{"formula": "nickelous carbonate (NiCO3)", "sg": "R-3c, rhombohedral", "case": "temperature: 300", "xc": "Boltzmann equation in PET-OMat, on a structure that the potential relaxed and DFT didn't", "average phonon thermal conductivity at room temperature from Boltzmann transport with an ML potential [W/(m·K)]": 11.13, "lattice thermal conductivity along the most conductive direction at room temperature from the Boltzmann transport equation with a machine-learned potential [W/(m·K)]": 11.26, "smallest eigenvalue of κ_lat (ML potential, phonon BTE, T = 300 K) [W/(m·K)]": 11.07, "max/min LTC anisotropy at room temperature (MLIP-BTE)": 1.02, "directionally averaged lattice thermal conductivity κL of the isotopically pure crystal at room temperature from the phonon BTE with an ML potential [W/(m·K)]": 11.37, "average phonon broadening relative to mode frequency at room temperature from the BTE with a machine-learning force field [%]": 1.14}
{"formula": "Rb3AgAu3", "sg": "Cmcm, orthorhombic", "case": "wavelength: 1064, thickness: 10", "xc": "r²SCAN", "plasma energy (minimum over polarisation directions) [eV]": 2.01, "principal plasma energy ratio ħω_p,mid/ħω_p,max": 0.62, "optical reflectivity at a wavelength of 1064 nm [%]": 55, "localised surface plasmon Q factor (−ε1/ε2) for 1064 nm light": 0.86, "L*": 65, "CIE a*": 6}
{"formula": "CsTaMoReTe3", "sg": "P21/m", "xc": "r²SCAN", "magnetization M [μ_B/atom]": 0.00}
{"formula": "(C2H6)(CH4)(HCl)2(PBrF2)", "sg": "P1, triclinic", "case": "(012) surface", "xc": "r²SCAN+rVV10", "remark": "perhaps lowered by a distortion", "surface formation energy [J/m2]": 0.08}
{"formula": "CuAuGaAlTe4", "sg": "I-4, tetragonal", "case": "temperature: 300", "xc": "r²SCAN+rVV10", "r2SCAN BTE lattice thermal conductivity along c at room temperature [W/(m·K)]": 1.26}
{"formula": "CsGaAlTaO6", "sg": "I4_1/a, tetragonal", "xc": "HSE", "magnetization M [μ_B/atom]": 0.00}
{"formula": "Ta4CoSi", "sg": "P4/mbm, tetragonal", "xc": "r²SCAN", "B0 [GPa]": 232}
{"formula": "Ra2GeO4", "sg": "Pnma", "xc": "r²SCAN", "E_f [eV/atom]": -2.62}
{"formula": "CoSi3", "sg": "P-3m1, trigonal", "xc": "time-dependent r²SCAN", "energy loss at the strongest EEL peak by time-dependent density functional theory [eV]": 19.8}
{"formula": "BeGeAs2", "sg": "I-42d", "xc": "HSE", "mean atomic volume [Å3/atom]": 19.7}
{"formula": "Ag3TaSe4", "sg": "P-43m, cubic", "xc": "r²SCAN+rVV10", "B0 [GPa]": 24}
{"formula": "beta-strontium disilicide", "sg": "I4_1/amd, tetragonal", "case": "spin-orbit: if heavy", "xc": "anisotropic Eliashberg theory in r²SCAN", "anisotropic Eliashberg Tc (r2SCAN, with any spin-orbit correction) [K]": 0.4}